DFT results

## Ca3MgAg2 (space group P4/mmm), (110) surface, 10.3 Å film
r²SCAN results
workfunction: 2.75 eV

## SrPb3Ti4O12 (space group Amm2), neutral O interstitial, 40-atom cell, from the pure elements
optB88-vdW results
remark: doubtful: it includes the strain energy of another functional's geometry
formation enthalpy: 1.29 eV

## barium arsenide Ba5As2 (space group C2/c, No. 15), strontium incorporated on the barium sublattice (SrBa) (4-fold site), x_Sr = 10%
HSE06 results
near-Fermi-level density of states (DOS, window half-width ≈ 0.4 eV): 0.702 states/eV per atom

## Nb2S6Se4Sn3 (space group Cm, No. 8), ultrathin sheet, layer count 1
MS2 results
E_vac − E_CBM: 5.50 eV

## barium magnesium hydride BaMgH4 (space group Cmcm, No. 63), (110) surface, film 7.9 angstroms in thickness
PBEsol results
ionization energy: 3.30 eV

## cesium copper arsenide Cs5CuAs2 (space group R-3m, No. 166)
PET-OMat-S+D3(BJ) (machine-learned potential) results
volume per atom: 38.0 A^3/atom

## tantalum niobium carbide TaNb3C2 (space group Pmn2_1, No. 31)
r²SCAN results
cell length a: 3.087 Å
lattice parameter b: 10.95 Å
unit cell dimension c: 4.966 Å

## (11-20) FeIO6Rb surface (space group P312, No. 149), film 5.0 angstroms in thickness
PBEsol results
maximum local spin moment: 2.576 μ_B